{"formula": "gaseous GeCl3(SMe)", "case": "name: trichloro(methanethiolato)germane", "xc": "G0W0@ωB97X-D3(BJ)//ωB97X-D3(BJ)", "remark": "not checked against measurements", "binding energy of occupied level 11 counted down from the HOMO, degenerate levels counted once [eV]": 21.4, "binding energy of occupied level 12 counted down from the HOMO, degenerate levels counted once [eV]": 24.9, "binding energy of occupied level 13 counted down from the HOMO, degenerate levels counted once [eV]": 25.2, "binding energy of occupied level 14 counted down from the HOMO, degenerate levels counted once [eV]": 26.4}
{"formula": "gaseous GeEt3Cl", "case": "name: chlorotriethylgermane", "xc": "G0W0@ωB97X-D3(BJ)//ωB97X-D3(BJ)", "remark": "not checked against measurements", "binding energy of occupied level 11 counted down from the HOMO, degenerate levels counted once [eV]": 20.3, "binding energy of occupied level 12 counted down from the HOMO, degenerate levels counted once [eV]": 20.8, "binding energy of occupied level 13 counted down from the HOMO, degenerate levels counted once [eV]": 24.0, "binding energy of occupied level 14 counted down from the HOMO, degenerate levels counted once [eV]": 24.1, "binding energy of occupied level 15 counted down from the HOMO, degenerate levels counted once [eV]": 24.5}